First-principles data

We ran LDA on the (010) surface plane of Au4 Ge1 Zn1 (space group Fddd) (11.3 Å slab) and found that its density of states N(E) averaged over approximately E_F ± 0.2 eV is 0.400 states/eV per atom.
We ran HSE06 on the (110) surface of Y2RhPd (space group Fm-3m) (4.8 Å film) (remark: doubtful) and found that its density of states N(E) averaged over approximately E_F ± 0.2 eV is 0.472 states/eV per atom.
We ran vdW-DF2 on the (100) surface plane of Ir1 La1 P1 Rh1 Sn1 (space group P4/nmm) (8.2 Å slab) and found that its density of states N(E) averaged over approximately E_F ± 0.2 eV is 0.661 states/eV per atom.
When the (110) surface of Ba2ZnIn (space group Fm-3m) (11.6 Å film) is calculated with PBEsol, the density of states N(E) averaged over approximately E_F ± 0.2 eV is 0.873 states/eV per atom.